Ag3(SO4)F (space group P-43m) by r2SCAN -> modulus of rigidity 7.3 GPa, E 21.3 GPa, Poisson's ratio ν 0.45, theoretical density 5.85 g cm⁻³, bulk modulus B 73.9 GPa, Ranganathan–Ostoja-Starzewski anisotropy index 0.35
Sn2Fe3 (space group #62) by r2SCAN -> Bader partial charge averaged over Fe sites 0.03 e, Bader partial charge averaged over Sn sites -0.05 e